Computed values

| crystal | symmetry | case | method | largest shift of a host atom [Å] |
|---|---|---|---|---|
| InSSe | P2₁/c | neutral H interstitial, 24-atom cell | r2SCAN meta-GGA | 0.466 |
| Cs₃PS₃ | R3m | neutral Li interstitial, 56-atom cell | HSE06 hybrid DFT | 0.888 |
| C₇Hf₆Nb | R3̄m | neutral O interstitial, 42-atom cell | r2SCAN meta-GGA | 0.200 |
| In4Al2NP5 | Pm | neutral P interstitial, 24-atom cell | r2SCAN meta-GGA | 1.099 |